Calculated properties

PBE0-D3(BJ)//ωB97X-D3(BJ) run on gaseous IrBr3⁺, quartet, cation of: iridium tribromide (remark: a ground state's spin is unsure) finished: doublet–quartet electronic energy gap (ED − EQ) = 0.05 eV
B2GP-PLYP-D3(BJ)//ωB97X-D3(BJ) run on gaseous B(CO), name: carbonylboron finished: doublet–quartet electronic energy gap (ED − EQ) = 0.47 eV
PBE0-D3(BJ)//ωB97X-D3(BJ) run on gaseous MnMe(CO)2⁻, quartet, anion of: dicarbonyl(methyl)manganese (remark: the doublet is spin-contaminated, so the true gap may differ much) finished: doublet–quartet electronic energy gap (ED − EQ) = 0.47 eV
PBE0-D3(BJ)//ωB97X-D3(BJ) run on gaseous TiClI⁻, quartet, anion of: chloroiodotitanium (remark: a ground state's spin is unsure) finished: doublet–quartet electronic energy gap (ED − EQ) = 0.28 eV
B2GP-PLYP-D3(BJ)//ωB97X-D3(BJ) run on gaseous TaF(OH), name: fluoro(hydroxo)tantalum (remark: the doublet is spin-contaminated, so the true gap may differ much; a ground state's spin is unsure) finished: doublet–quartet electronic energy gap (ED − EQ) = 0.01 eV
r²SCAN-D4//ωB97X-D3(BJ) run on gaseous TiCpF⁻, quartet, anion of: (cyclopentadienyl)fluorotitanium (remark: the doublet is spin-contaminated, so the true gap may differ much; a ground state's spin is unsure) finished: doublet–quartet electronic energy gap (ED − EQ) = 0.31 eV
B2GP-PLYP-D3(BJ)//ωB97X-D3(BJ) run on gaseous RhCl3⁺, quartet, cation of: rhodium trichloride (remark: a ground state's spin is unsure) finished: doublet–quartet electronic energy gap (ED − EQ) = 0.19 eV
PBE0-D3(BJ)//ωB97X-D3(BJ) run on gaseous MoCp2F2⁻, quartet, rearranged, anion of: bis(cyclopentadienyl)difluoromolybdenum finished: doublet–quartet electronic energy gap (ED − EQ) = 0.33 eV